Calculations on H loss from cyclic C(CH₂CH₃)(SiH)CHCHCHCH* to cyclic C(CH₂CH₃)(Si)CHCHCHCH* and adsorbed H on Si-terminated CoSi₂(111) with harmonic transition-state theory on optB88-vdW//rev-vdW-DF2 (remark: the same calculation in rev-vdW-DF2 missed its lab check on barriers) yield a log10 k_fwd (s⁻¹) at 200 °C of 2.1, a log10 k_fwd (s⁻¹) at 300 °C of 4.0, a log10 k_fwd (s⁻¹) at 400 °C of 5.3 and a lg(k_rev/s⁻¹) at 300 °C, site-normalised, unit coverages of 3.5.

Calculations on the reaction Ru(tmm)(CO)3 → C7H5O3Ru* + H* (by C-H scission; Ru(tmm)(CO)3 = tricarbonyl(trimethylenemethane)ruthenium) at a full inhibitor layer of trimethylamine (bound by NMe3 → C3H8N* + ½ H2; 3.2 per nm²) on pristine Ru(0001) (at a gas pressure of 10 Pa, in a 1.57 nm² simulation cell) with transition-state theory on rev-vdW-DF2//r2SCAN+rVV10 (remark: not checked against measurements; with estimated vibrations) yield an Arrhenius activation energy of the surface reaction starting from the adsorbed state at 250 °C of 1.25 eV, a decadic logarithm of the rate coefficient in s⁻¹ for reaction out of the adsorbed state at 250 °C of 0.4, a common logarithm of the rate coefficient for the reverse process (per second) at 250 °C of 8.2 and a log10 of the reaction probability at 250 °C of -12.7.

With PBE0-D3(BJ)//ωB97X-D3(BJ), we obtain for gaseous RhMeCl2 (name: dichloro(methyl)rhodium) (remark: a ground state's spin is unsure) an E(singlet) − E(triplet) of 0.18 eV.

Calculations on B substituting for Zr (B(Zr)) in ordered Hf₀.₅Zr₀.₅O₂ [Cmmm, orthorhombic] with r2SCAN yield a number of unpaired electrons in the +3 charge state of 0.0, a number of unpaired electrons in the 0 charge state of 1 and a number of unpaired electrons in the -1 charge state of 0.0.